First-principles data

r2SCAN+rVV10 gives the reaction [S]* + Hf(NMe2)4 → NMe2* + [S]Hf(NMe2)3* (Hf(NMe2)4 = tetrakis(dimethylamido)hafnium) at a full inhibitor layer of benzenethiol (bound by PhSH → C6H5* + S* + ½ H2; 2.0 per nm²) on bare W(110) (1.48 nm² cell) (remark: an unconfirmed saddle) a dTS(Hf–S), reacting atoms of 2.83 angstrom, a dTS(Hf–N), reacting atoms of 2.46 angstrom and a dTS(N–W), reacting atoms of 2.77 angstrom.

r2SCAN ΔSCF on r2SCAN+rVV10 geometries gives a surface Si atom (bonded to 3 Co and 3 Si, and to O of the adsorbate; 0.1 Å below the adsorbate-free surface's top heavy atom) beside intact adsorbed MeOH on bare CoSi2(111) slab whose topmost trilayer is Si–Co–Si (coverage = 0.91/nm2) (remark: its lab check passed, but had no case like this) a Si 2p3/2 core-level binding energy relative to EF (calibrated against one experimental peak) of 99.61 eV, a Si 2p3/2 relative binding energy (substrate line set to zero) of 0.22 eV, an initial-state contribution to the Si 2p3/2 core-level shift relative to the substrate peak of 0.28 eV and a relaxation contribution to the Si 2p3/2 chemical shift with respect to the substrate peak of -0.06 eV.

ωB97M-V//ωB97X-D3(BJ) gives the dimer-to-monomer reaction (InF3)2 → InF3 + InF3 in the vapor phase (remark: not checked against measurements) a bond dissociation energy at 0 K of 2.08 eV.

RPBE on r2SCAN geometries gives solute Si atoms in Ta2C (space group P-3m1, trigonal) (element-rich limits at μi = μi(pure element) or where a vacancy formation energy reaches zero, other compounds neglected) (remark: not checked against measurements) an activation energy for interstitial diffusion at equilibrium under Ta-rich conditions, referenced to the most stable site of 5.03 eV and an activation energy for interstitial diffusion at equilibrium under C-rich conditions, referenced to the most stable site of 5.07 eV.